{"compound": "a-Al2O3 with an areal fluorine density of 7.2×10¹⁴ cm⁻²", "system": "reaction Al* + 3 F* + 3 HNMe2(g) → Al vacancy + Al(NMe2)3(g) + 3 HF(g) at a top Al atom (originally bonded to 2 O and 2 F), 1.11 nm² surface cell", "method": "HSE06-D3(BJ)//r2SCAN+rVV10", "remark": "r2SCAN+rVV10 missed its lab check on which materials etch; one patch of a glass that a learned potential made; the surface is metastable, as it has a lower form", "overall ΔE per removed atom [eV]": 6.19}
{"compound": "bulk AlF3", "space_group": "R-3c", "system": "etch reaction AlF3(s) + 3 C2H6(g) → Al(C2H5)3(g) + 3 HF(g)", "method": "HSE06-D3(BJ)//r2SCAN+rVV10", "remark": "only r2SCAN+rVV10 has a lab check's verdict", "overall ΔE per removed atom [eV]": 9.01}